- non-crystalline SiO2 carrying 4.1 OH per nm² of surface, C atom (in C5H9N2, which has no bond to the surface; bonded to 3 H and N; one of 2 alike) of reacted 1,3-dimethylimidazol-2-ylidene (turned into C5H9N2 (with H from the slab, with no bond to the surface)), adsorbed at an areal density of 0.69/nm²: r2SCAN ΔSCF on r2SCAN+rVV10 geometries (remark: its lab check passed, but had no case like this; one small patch, and a learned potential made the glass; the surface is metastable, as it has a lower form; other products may be lower) C 1s core ionization energy (relative to the vacuum level of the surface with no adsorbate, calibrated using one experimental peak) 292.22 eV